Calculated properties

hybrid DFT (HSE06) predicts that an In dangling bond (backed by two P and one O) near the interface of Al2O3 on In-terminated InP(001) (0.5 Å into the InP from interface 1, the upper cation-terminated (001) face of InP against Al2O3, total charge +1, reaction: In-H → bare In + H in a nearby bond) (remark: one path at one site in one model; the bonds that change differ from those named; not checked against measurements) has a transition-state energy relative to the neutral passivated site and a hole at the InP valence-band maximum of 0.49 eV and a FS energy w.r.t. neutral passivated site + h⁺ at E$_{VBM}$(InP) of -0.25 eV.

HISS gives an In dangling bond with two P and one O back bonds near the interface between HfO$_{2}$ and In-terminated InP(001) (0.9 Å into the InP from interface 2, the lower cation-terminated (001) face of InP against HfO2, total charge +1, reaction: In-H → bare In + H in a nearby bond) (remark: one path at one site in one model; an end point may not be fully relaxed; more than one step, with one saddle converged; not checked against measurements) a transition-state energy relative to the neutral passivated site and a hole at the InP valence-band maximum of 0.10 eV.